Simulation summary

According to r2SCAN+U+rVV10, K3Mn2SnCl9 [P-3m1, trigonal] has an electron density-of-states effective mass of 3.7 m_e, an effective density of states in the conduction band at 300 K of 1.8e+20 cm⁻³, a separation between the lowest conduction band and the next one of the same spin of 0.33 eV, a hole effective mass mh* of 1.6 m_e, a density of states effective mass of holes of 2.5 m_e and an effective density of states for holes at T = 300 K of 9.6e+19 cm⁻³.
According to DFT-r2SCAN, Sr2Pt2Ga [C2/c, monoclinic] has a modulus of elasticity in shear of 33.2 GPa, a Young's modulus (Y) of 86.5 GPa, a Poisson's ratio (μ) of 0.30, a density of 8.98 g/cm3, a bulk modulus (K) of 72.5 GPa and a universal anisotropy index A^U of 0.21.